First-principles data

We ran DFT (PBEsol) on AlB2-type YB2 (P6/mmm) (+2% uniaxial strain along [11-20], other dimensions held) and found that its intrinsic resistivity at 300 K is 13.8 μΩ·cm. Measurements on unstrained YB2 (P6/mmm) find a resistivity of 39 μΩ cm (298 K).

We ran DFT (PBEsol) on NiSe₂ (No. 205) and found that its bulk modulus K is 111 GPa.

We ran DFT (r2SCAN) on TiMo₃ (No. 123) and found that its (ρλ)_avg over directions is 7.101 10⁻¹⁶ Ω m², its in-plane ρλ product is 6.562 10⁻¹⁶ Ω m², its ρλ along the c-axis is 8.499 10⁻¹⁶ Ω m², its Voigt-Reuss-Hill Poisson ratio ν_VRH is 0.321, its aggregate compressional wave velocity V_P is 6.203 km/s and its v_t (polycrystal) is 3.183 km/s.

We ran GW (G0W0 from PBE) on zinc-blende ZnSe (F-43m) (+1% biaxial strain in the (110) plane) and found that its computed VBM–CBM gap is 2.25 eV. As measured, unstrained ZnSe (F-43m) has a band gap of 2.67 eV (300 K, direct).